Calculated properties

Glide on (112) with slip vector 1/2[11-1] in molybdenum (Mo) in Im-3m, No. 229 was studied in RPBE on r²SCAN geometries (remark: not checked against measurements), where its γ_usf with in-plane atomic positions held fixed and relaxation along the plane normal equals 1405 mJ/m².

Within r²SCAN+rVV10//rev-vdW-DF2, Ti(CH3CH(CH3)O)3(NH3) adsorbed on N/Ti-terminated TiN(100) (remark: the same calculation in rev-vdW-DF2 missed its lab check) is found to have an E_form (ref. Ti(s), CH4(g), H2O(g), NH3(g), H2(g)) of -0.08 eV.

gaseous CF3C≡CF (name: tetrafluoropropyne) was studied in ωB97M-V//ωB97X-D3(BJ), where its cation energy change on optimisation from the neutral molecule's geometry equals -0.39 eV.

an adlayer of TiCp on Al-terminated Al3Ti(110) (surface cell area 1.4 nm²) was studied in r²SCAN+rVV10//rev-vdW-DF2 (remark: not checked against measurements), where its E_f per adsorbate at 0.7 nm⁻² (average, referenced to Ti(s), CH4(g) and H2(g)) equals 4.30 eV, its E_f per adsorbate at 2.1 nm⁻² (average, referenced to Ti(s), CH4(g) and H2(g)) equals 4.42 eV and its E_f per adsorbate at 3.6 nm⁻² (average, referenced to Ti(s), CH4(g) and H2(g)) equals 4.63 eV.